Ca2Pt3Si (space group R-3m) by r2SCAN → energy of formation -1.06 eV/atom
Ca2Ga3Si (calcium gallium silicide) (space group Pmm2, #25) by r2SCAN → energy of formation -0.58 eV/atom
Ca-Cu-Ga compound Ca2Cu5Ga4 (space group Fmmm, #69) by r2SCAN → energy of formation -0.28 eV/atom
Cr-Fe-Ir compound CrFeIr2 (space group P4/mmm, #123) by r2SCAN → energy of formation -0.24 eV/atom
ZrRu2RhB (zirconium ruthenium rhodium boride) (space group P4/mmm, #123) by r2SCAN → energy of formation -0.61 eV/atom
La2NiZn3Ge4 (space group P-4m2) by r2SCAN → energy of formation -0.55 eV/atom
KNaFeCl4 (potassium sodium iron chloride) (space group P21, #4) by r²SCAN+U+rVV10 → energy of formation -1.72 eV/atom
CsNaTeCl6 (space group P312) by r²SCAN+rVV10 → energy of formation -1.45 eV/atom
Ca2La3Bi3 (space group P63/mcm) by r²SCAN+rVV10 → energy of formation -0.98 eV/atom
Mg-Pd-Au compound Mg2Pd3Au4 (space group C2/m, #12) by r2SCAN → energy of formation -0.45 eV/atom
CaCoO3 (calcium cobalt oxide) (space group P21/m, #11) by r²SCAN+U → energy of formation -1.89 eV/atom
RuPt2Au (space group R-3m) by r2SCAN → energy of formation 0.06 eV/atom
BaZrSi2O7 (space group P21/c, #14) by r2SCAN → energy of formation -3.34 eV/atom
SrGe5Br12 (space group C2/m, #12) by r²SCAN+rVV10 → energy of formation -0.84 eV/atom
Ba4ZnIr2O10 (space group Cmc21) by r2SCAN → energy of formation -2.04 eV/atom
Cu2PuCl8 (copper plutonium chloride) (space group P-1, #2) by r²SCAN+rVV10 → energy of formation -1.35 eV/atom
MgMn3TiO8 (space group C2/m) by r²SCAN+U → energy of formation -2.35 eV/atom
SbClF8 (space group P-1, #2) by r²SCAN+rVV10 → energy of formation -1.81 eV/atom
La-Ni-Rh-Pt compound La3NiRh6Pt2 (space group R-3m, #166) by r2SCAN → energy of formation -0.64 eV/atom
NaBi3V2O10 (space group P1) by r2SCAN → energy of formation -2.01 eV/atom
Tl2BaTiF8 (thallium barium titanium fluoride) (space group P2/m, #10) by r2SCAN → energy of formation -3.22 eV/atom
LiFe2OF5 (space group Pc, #7) by r²SCAN+U → energy of formation -2.56 eV/atom
NaLu(CO3)2 (space group C2/c, #15) by r2SCAN → energy of formation -2.25 eV/atom
Na3Co(NO2)6 (space group R-3, #148) by r²SCAN+U → energy of formation -0.80 eV/atom; vs observed: Na3Co(NO2)6 (phase not stated): formation enthalpy -1423 kJ/mol (298 K)
MgIn5Ga2 (space group I4/mmm) by r2SCAN → energy of formation 0.06 eV/atom
Ca-Zn-Sn compound Ca2Zn2Sn (space group Immm, #71) by r2SCAN → energy of formation -0.44 eV/atom
Sr2MgTaO6 (space group Fm-3m) by r2SCAN → energy of formation -3.01 eV/atom
NbAu2 (space group I4/mmm) by r2SCAN → energy of formation -0.15 eV/atom
K2U(BO3)2 (space group R-3m, #166) by r²SCAN+U → energy of formation -2.84 eV/atom
Pd-Ag-Zn compound PdAg2Zn9 (space group P-1, #2) by r2SCAN → energy of formation -0.13 eV/atom
C17H20ClN (space group P21, #4) by r²SCAN+rVV10 → energy of formation -0.07 eV/atom
SrAu9Zn2 (space group I41/amd) by r2SCAN → energy of formation -0.32 eV/atom